Simulation summary

1. diamond cubic Si (Fd-3m), Au on Si's site next to S on Si's site, net spin 1 μB at charge 0 and 0 μB at charge -1: DD-r2SCAN (remark: from an extrapolated curve; such barriers missed their lab check, and real ones can be far lower) classical capture barrier from the configuration-coordinate curves (hole capture at charge -1) 1.21 eV
2. 4H-SiC (P63mc), As on Si's site next to Cl on C's site, on the hexagonal site of Si and the quasi-cubic site of C, net spin 1 μB at charge +3 and 0 μB at charge +2: r2SCAN (remark: the pair isn't bound at some charges; such barriers missed their lab check, and real ones can be far lower) classical capture barrier from the configuration-coordinate curves (hole capture at charge +2) 0.00 eV, Marcus capture barrier (hole capture at charge +2) 0.00 eV
3. rutile TiO2, Re on the Ti site, net spin moment: 0 μB for charge +3, 1 μB for charge +2: HSE06 (remark: depends on the cell's size; from an extrapolated curve; such barriers missed their lab check, and real ones can be far lower) classical capture barrier from the configuration-coordinate curves (electron capture at charge +3) 0.08 eV
4. HfZrO4 (Pc), O vacancy neighboring H at an interstitial site, O position, neighbour shell 2 Hf + 1 Zr averaging 2.11 Å, spin moment 0 μB at q = +3, 1 μB at q = +2: HSE06 (remark: one charge is never the lowest (negative U); the pair isn't bound at some charges; the host also self-traps holes; such barriers missed their lab check, and real ones can be far lower) classical capture barrier from the configuration-coordinate curves (hole capture at charge +2) 1.66 eV, Marcus capture barrier (hole capture at charge +2) 1.38 eV
5. InGaZnO4 (P2/m), Al on the Ga site neighboring the Zn vacancy, ordered-cation model, N↑ − N↓ equivalent to 1 μB at q = +1 and 0 μB at q = 0: HSE06 (remark: one charge is never the lowest (negative U); the carrier changes its orbital on the way; from an extrapolated curve; such barriers missed their lab check, and real ones can be far lower) classical capture barrier from the configuration-coordinate curves (hole capture at charge 0) 0.00 eV
6. MgO (Fm-3m), O self-interstitial, net spin moment: 1 μB for charge -1, 0 μB for charge -2: HSE06 (remark: one charge is never the lowest (negative U); the carrier changes its orbital on the way; one vibration describes it poorly; such barriers missed their lab check, and real ones can be far lower) classical capture barrier from the configuration-coordinate curves (electron capture at charge -1) 0.14 eV, Marcus capture barrier (electron capture at charge -1) 0.06 eV, Marcus capture barrier (hole capture at charge -2) 0.48 eV
7. 2H-AlN, Si on the Al site neighboring the N vacancy, spin magnetic moments of 1 and 0 μB in charge states -1 and -2, respectively, metastable in charge state -1: DD-r2SCAN (remark: one charge is never the lowest (negative U); such barriers missed their lab check, and real ones can be far lower) classical capture barrier from the configuration-coordinate curves (electron capture at charge -1) 0.12 eV, Marcus capture barrier (electron capture at charge -1) 0.04 eV
8. monoclinic HfO2, N on the O site neighboring N on the O site, at O sites with 4 Hf neighbors (average 2.20 Å) and 4 Hf neighbors (average 2.20 Å), spin moment 0 μB in the 0 charge state and 1 μB in the -1 charge state, with the 0 charge state in a metastable structure: HISS (remark: one charge is never the lowest (negative U); a lower electronic state was found; the carrier changes its orbital on the way; the host also self-traps holes; such barriers missed their lab check, and real ones can be far lower) classical capture barrier from the configuration-coordinate curves (hole capture at charge -1) 0.16 eV, Marcus capture barrier (hole capture at charge -1) 0.01 eV
9. wurtzite GaN, S on the N site neighboring the Ga vacancy, net spin moment: 1 μB for charge -1, 0 μB for charge -2: r2SCAN (remark: such barriers missed their lab check, and real ones can be far lower) classical capture barrier from the configuration-coordinate curves (electron capture at charge -1) 0.07 eV, Marcus capture barrier (electron capture at charge -1) 0.16 eV, Marcus capture barrier (hole capture at charge -2) 0.51 eV
10. sapphire (Al2O3), Ge on the Al site neighboring the O vacancy, net spin moment: 1 μB for charge -2, 0 μB for charge -3: HISS (remark: the same atoms are lower as another defect; a lower electronic state was found; such barriers missed their lab check, and real ones can be far lower) classical capture barrier from the configuration-coordinate curves (electron capture at charge -2) 0.01 eV, Marcus capture barrier (electron capture at charge -2) 0.01 eV
11. beta-Si3N4 (P63/m), Al on Si's site next to C on Si's site, net spin 1 μB at charge -2 and 0 μB at charge -3: HISS (remark: the pair isn't bound at some charges; such barriers missed their lab check, and real ones can be far lower) classical capture barrier from the configuration-coordinate curves (electron capture at charge -2) 0.09 eV, Marcus capture barrier (electron capture at charge -2) 0.06 eV, Marcus capture barrier (hole capture at charge -3) 1.31 eV
12. monoclinic ZrO2, Mg on the Zr site, net spin moment: 1 μB for charge +1, 0 μB for charge 0: HISS (remark: the same atoms are lower as another defect; the carrier changes its orbital on the way; the host also self-traps holes; from an extrapolated curve; such barriers missed their lab check, and real ones can be far lower) classical capture barrier from the configuration-coordinate curves (hole capture at charge 0) 0.02 eV
13. beta-Ga2O3 (C2/m), S on O's site next to a vacancy of O, on the O site with 3 Ga neighbours at a mean 1.91 Å and the O site with 3 Ga neighbours at a mean 1.91 Å, net spin 0 μB at charge +2 and 1 μB at charge +1, in a metastable form at charge +2: HISS (remark: one charge is never the lowest (negative U); one vibration describes it poorly; from an extrapolated curve; such barriers missed their lab check, and real ones can be far lower) classical capture barrier from the configuration-coordinate curves (electron capture at charge +2) 0.03 eV, Marcus capture barrier (electron capture at charge +2) 0.02 eV
14. bixbyite In2O3 (Ia-3), Ag on the In site, In site, CN = 6 (O), d_avg = 2.18 Å, M = 0 μB (q = +2), 1 μB (q = +1): HSE06 (remark: a lower electronic state was found; the host also self-traps holes; such barriers missed their lab check, and real ones can be far lower) classical capture barrier from the configuration-coordinate curves (hole capture at charge +1) 0.05 eV, Marcus capture barrier (hole capture at charge +1) 0.05 eV
15. tetragonal SrTiO3 (I4/mcm), Ru on Ti's site, net spin 1 μB at charge -1 and 0 μB at charge -2: r2SCAN (remark: the carrier changes its orbital on the way; depends on the cell's size; may include a distortion of the host itself; such barriers missed their lab check, and real ones can be far lower) classical capture barrier from the configuration-coordinate curves (electron capture at charge -1) 0.01 eV, Marcus capture barrier (electron capture at charge -1) 0.01 eV, Marcus capture barrier (hole capture at charge -2) 1.02 eV
16. quartz (SiO2) (P3_221), O vacancy neighboring the O vacancy, spin magnetic moments of 1 and 0 μB in charge states +1 and 0, respectively, metastable in charge state +1: DD-r2SCAN (remark: one charge is never the lowest (negative U); from an extrapolated curve; such barriers missed their lab check, and real ones can be far lower) classical capture barrier from the configuration-coordinate curves (hole capture at charge 0) 0.36 eV